First-principles data

formula & symmetry & system & functional & remark & workfunction [eV] \\
\hline
ScCuIn(10$\bar{1}$0) surface & P$\bar{6}$2m & 19.0 Å film & r²SCAN+SOC & - & 3.77 \\
Mg3Y2Co2 & Cmmm & (100) surface, 3.7 Å film & r2SCAN & - & 3.31 \\
Ir$_{2}$PdSi$_{2}$(100) surface & P4/mbm & 17.5 Å film & HSE06 & - & 5.02 \\
Ti$_{2}$In(001) surface & Cmcm & 12.0 Å film & r2SCAN & - & 4.43 \\
Ti$_{2}$Rh$_{4}$Ni$_{2}$B(101) surface & I4/mmm & 17.7 Å film & r²SCAN+rVV10 & - & 5.34 \\
Hf2VN3 & P-3m1 & (10-10) surface, 8.1 Å film & optB88-vdW & doubtful & 3.96 \\
Hf$_{5}$CuZn$_{4}$(110) surface & P4/mmm & 9.2 Å film & HSE06 & - & 4.32 \\
D019 Fe$_{3}$Ga(10$\bar{1}$0) surface & - & 8.8 Å film & HSE06 & doubtful & 4.48 \\
Co$_{3}$Pt$_{2}$Ni$_{4}$ & - & (100) film, about 11 Å thick (on the ordered crystal's own axes), with Cu for the outermost Ni & HSE06 & - & 4.46 \\
Nb$_{2}$MoSe$_{6}$ & C2/m & sheet, 2 layers & v2-sregTM & - & 5.37 \\
Li$_{2}$IrSi$_{3}$(10$\bar{1}$0) surface & P6$_{3}$/mmc & 4.3 Å film & r2SCAN & - & 4.06 \\
W$_{2}$Mo$_{3}$Se$_{10}$ & - & Ta incorporated on the Mo sublattice (TaMo) (site 3 of 3) in a sheet, 16.7% Ta & r²SCAN+D3(BJ)-ATM & - & 5.49 \\